compound  space group  case  functional  remark  result  lab value
Sn2SSe3  P3m1  -  PET-OMAD-S (machine-learned potential)  doubtful: it includes the strain energy of another functional's geometry  ΔH_f -0.36 eV atom⁻¹  -
Ga1 In1 Sc2 Se6  No. 146  under biaxial strain of +2% in the (0001) plane, other dimensions fixed  GGA-PBEsol  -  energy relative to the unstrained structure 8.755 meV atom⁻¹; half-trace of the in-plane stress tensor (compression negative) 2.969 GPa  -
Ca1 Cd2 Hf1 Sn4  No. 123  -  PET-OMAD-S (machine-learned potential)  -  volume 23.1 Å³/atom  -
CsSnI2Br perovskite  No. 123  -2% axial strain in the [100] direction  GGA-PBEsol  -  unit cell dimension c 5.747 Å; ρ_calc 4.510 g/cc; average nearest-neighbor distance ⟨d_NN⟩ 3.209 Å; minimum first-shell distance around I 3.028 Å; longest I bond length in the first coordination shell 3.096 Å; avg. transverse strain ε_T 0.052 %  -
Co1 H3 Zr1  No. 63  strained +3.38% in shear between [001] and [010]  MACE-MPA-0 (machine-learned potential)  -  energy relative to the unstrained structure 1.983 meV atom⁻¹; shear component of the stress tensor 2.397 GPa  -
InPS4  I-4  -  r²SCAN  -  lowest optical phonon frequency at Γ (imaginary shown as negative) 84.02 cm-1; relative permittivity ε_r (electronic contribution, averaged over directions) 5.118; mean long-wavelength refractive index 2.262; Δn (n_e − n_o) 0.058  refractive index = 2.3963 (at 546 nm, in the basal plane)
YAlO3  R-3c  +1.5% biaxial strain in the (0001) plane  HSE06@PBE  -  calculated E_g (direct) 6.772 eV  -
CaCoSb  Pmc21  -  GGA-PBE  -  ΔH_f -0.47 eV atom⁻¹  -
Hf2 N3 Nb1  No. 164  +4.5% axial strain in the [0001] direction  PET-OMAD-S (machine-learned potential)  -  energy relative to the unstrained structure 17.69 meV atom⁻¹; σ_uniaxial (tensile > 0) 9.811 GPa  -
Ca1 O6 Sn2 Sr1  No. 123  -  rigid-ion Morse (force field)  -  volume 13.2 Å³/atom  -
Si3 Sn5  No. 156  -  r²SCAN  -  ΔH_f 0.20 eV atom⁻¹  -
ZrGe3O8  P2/m  -  GGA-PBE  without LO-TO splitting  ω_max(Γ) 772 cm-1  -